* La4AsTe3 (Cmmm, no. 65), chlorine replacing tellurium (site 2 of 2), 1 in 12: PBEsol substitution energy -0.1 eV
* 6R-TaS2 (R3m), Te substituting for S (site 1 of 4), 1 in 16: r2SCAN+rVV10 (remark: doubtful: the cells may differ in a second way, such as a distortion that only some of them made, so their differences needn't come from the stated change) substitution energy 1.4 eV
* Hf3C2(11-20) surface (R-3m, no. 166), 4.9 Å film: PBEsol density of states within about 0.2 eV of the Fermi level 0.644 states/eV per atom
* MoZnN2(11-20) surface (P63mc, no. 186), 7.2 Å film: PET-OMat-S (machine-learned potential) surface energy 2.1 J/m²
* ZnNiIrSr (R3m, no. 160): LDA (VWN) density of states within about 0.4 eV of the Fermi level 0.688 states/eV per atom
* TiTaMo2 (P4mm), (110) surface, 4.4 Å film: r2SCAN+SOC (remark: doubtful: it includes the strain energy of another functional's geometry) surface energy 2.6 J/m²
* CdAt2 (P-3m1, no. 164): LDA mean electron effective mass 0.11 electron masses
* ReCsF8 (P4/nmm, no. 129), rubidium replacing cesium, 1 in 4: RS-DDH calculated widest gap near the Fermi level 6.393 eV, calculated gap between filled and empty levels 6.393 eV
* GaIn4Sc5 (P4/mmm, no. 123): HSE06 density of states within about 0.2 eV of the Fermi level 0.545 states/eV per atom
* Ag2La4O (I4/mmm, no. 139), neutral hydrogen interstitial, 35-atom cell: PBEsol density of states within about 0.4 eV of the Fermi level 0.853 states/eV per atom
* ilmenite-type MnNaCl3(10-11) surface, 10.8 Å film: HSE03 electron affinity 2.2 eV
* Mg3Zr2 (R-3m), (10-11) surface, 11.0 Å film: v2-sregTM density of states within about 0.2 eV of the Fermi level 0.856 states/eV per atom
* Sn3GeSe4(010) surface (P2/c, no. 13), 16.6 Å film: PBEsol calculated band gap 0.3 eV
* MgTeMoO6, tantalum replacing molybdenum in a sheet, 1 in 4: r2SCAN electron affinity 7.6 eV
* YAlC (Cmcm): PBEsol density of states within about 0.4 eV of the Fermi level 0.152 states/eV per atom
* Zn3Cu2Y (P6/mmm, no. 191), platinum replacing copper, 1 in 12: PBEsol density of states within about 0.4 eV of the Fermi level 0.464 states/eV per atom